Simulation summary

compound, symmetry, method, result
Y₅AlSi₂, "I4/mcm, #140", DFT (r2SCAN), "number of electrons in occupied 4d states per Y atom 2.0; yttrium 4d band centre (filled states only, Fermi level at zero) -1.77 eV; number of electrons in occupied 3p states per Al atom 2.7; aluminum 3p band centre (filled states only, Fermi level at zero) -1.45 eV; number of electrons in occupied 3p states per Si atom 3.1; silicon 3p band centre (filled states only, Fermi level at zero) -2.43 eV"
ScPdGa₃, "Pm-3m, #221", DFT (r2SCAN), "number of electrons in occupied 4p states per Ga atom 2.1; gallium 4p band centre (filled states only, Fermi level at zero) -3.81 eV"
ZrGeTeSe₃, "Cmc2₁, #36", r²SCAN+rVV10, number of electrons in occupied 5p states per Te atom 4.2; occupied Te 5p band center relative to the valence band maximum -2.54 eV; number of electrons in occupied 4p states per Se atom 4.3; occupied Se 4p band center relative to the valence band maximum -3.24 eV
Pt5Cu2In, Pbam, DFT (r2SCAN), "number of electrons in occupied 5d states per Pt atom 9.1; platinum 5d band centre (filled states only, Fermi level at zero) -3.17 eV; number of electrons in occupied 3d states per Cu atom 9.7; copper 3d band centre (filled states only, Fermi level at zero) -2.40 eV; number of electrons in occupied 5s states per In atom 1.1; indium 5s band centre (filled states only, Fermi level at zero) -6.98 eV"
LaSc₂Zr, "P4/mmm, #123", DFT (r2SCAN), "number of electrons in occupied 5d states per La atom 2.7; lanthanum 5d band centre (filled states only, Fermi level at zero) -0.98 eV; number of electrons in occupied 4f states per La atom 0.1; lanthanum 4f band centre (filled states only, Fermi level at zero) -0.53 eV; number of electrons in occupied 3d states per Sc atom 1.7; scandium 3d band centre (filled states only, Fermi level at zero) -0.83 eV"
Sr₄Fe₂WMoO₁₂, "P-1, #2", r²SCAN+U, number of electrons in occupied 2p states per O atom 5.1; occupied O 2p band center relative to the valence band maximum -4.21 eV
SnAs₄Se₇, "P-3m1, #164", r²SCAN+rVV10, number of electrons in occupied 4p states per Se atom 4.3; occupied Se 4p band center relative to the valence band maximum -3.15 eV
Ru2AlP, Cmcm, DFT (r2SCAN), "number of electrons in occupied 4d states per Ru atom 7.4; ruthenium 4d band centre (filled states only, Fermi level at zero) -3.34 eV; number of electrons in occupied 3p states per Al atom 2.0; aluminum 3p band centre (filled states only, Fermi level at zero) -4.73 eV; number of electrons in occupied 3p states per P atom 3.2; phosphorus 3p band centre (filled states only, Fermi level at zero) -6.02 eV"
RbKGa2H8, R-3, DFT (r2SCAN), number of electrons in occupied 4p states per Ga atom 2.2; occupied Ga 4p band center relative to the valence band maximum -0.62 eV; number of electrons in occupied 1s states per H atom 1.2; occupied H 1s band center relative to the valence band maximum -1.37 eV
Ce₂Ti₂SiO₉, "C2/m, #12", r²SCAN+U, number of electrons in occupied 3p states per Si atom 0.8; occupied Si 3p band center relative to the valence band maximum -6.63 eV; number of electrons in occupied 2p states per O atom 4.9; occupied O 2p band center relative to the valence band maximum -4.74 eV
CsAgNpBr₅, "C2/c, #15", r²SCAN+U, number of electrons in occupied 5p states per Cs atom 6.0; occupied Cs 5p band center relative to the valence band maximum -7.74 eV; number of electrons in occupied 4d states per Ag atom 9.9; occupied Ag 4d band center relative to the valence band maximum -2.42 eV; number of electrons in occupied 6d states per Np atom 1.7; number of electrons in occupied 5f states per Np atom 4.2
Ba₂Pd₂Sn, "C2/c, #15", DFT (r2SCAN), "number of electrons in occupied 5p states per Sn atom 3.4; tin 5p band centre (filled states only, Fermi level at zero) -2.14 eV"